DFT results

According to r²SCAN molecular dynamics, one impact of a neutral 50 eV Ar atom on bare Si0.5Ge0.5(100), with buckled dimers (p(2×2)) (incident along the normal, on a line that passes 0.80 Å from Ge at the top and 1.81 Å from Ge 1.5 Å below the top, slab at 0 K) (remark: not checked against measurements; one trajectory, not a mean) has a final kinetic energy of the scattered Ar atom of 0.57 eV, a retained energy fraction of reflected Ar of 1.1 %, a kinetic energy of the Ge ejected from the front of 2.35 eV, an exit angle of the Ge ejected from the front (from the normal) of 19 degrees, an outgoing angle of the reflected argon atom with respect to the surface normal of 28 ° and a θ_scat of reflected Ar (measured from the incident direction) of 152 °.